Computed values

Crystal	Space group	Functional	Result	expt.
NaMn(CO3)2	P-1	r2SCAN+U	density 3.15 g/cm³; energy above competing phases -47 meV/atom	-
K₂CoH₇	P4₂nm	r²SCAN	volume 12.8 Å³ per atom	-
Ba₂MnO₃(OH)	P2₁	r2SCAN+rVV10	largest atomic moment 3.28 μB; magnetisation 0.42 T; size of the spin polarisation at Fermi level 100 %; lead of parallel spins over the best other order 0.0 meV per magnetic atom	-
PbAl₂O₄	Amm2	GGA-PBE	formation energy -2.42 eV per atom	-
Cs3HgI5	I4/mcm	GGA-PBE	volume 52.7 Å³ per atom	-
Li₂BeH₄	I4₁/a	DD-RSH-CAM	theoretical excess of the least direct gap over the band gap by DD-RSH-CAM 0.86 eV	-
rocksalt MnO	Fm3̄m	r²SCAN	bulk modulus 165 GPa	bulk modulus 149 GPa (300 K, adiabatic, isotropic average)
Cs₂V₂Br₅F	Amm2	r2SCAN+U	density 4.18 g/cm³; energy above competing phases 33 meV/atom	-
TlLuF6	P-6	r²SCAN	electronic permittivity by r2SCAN 2.81	-
hexagonal LiCdBO₃	-	r2SCANh	theoretical least direct gap 3.94 eV; density 4.59 g/cm³; energy above competing phases -20 meV/atom	density 4.5 g/cm³ (hexagonal, single crystal)
Na2CuAlAs2	Ibam	HSE	theoretical least direct gap 1.45 eV	-
NaPrSnO₄	Pmc2₁	r²SCAN	density 6.01 g/cm³; energy above competing phases 86 meV/atom	-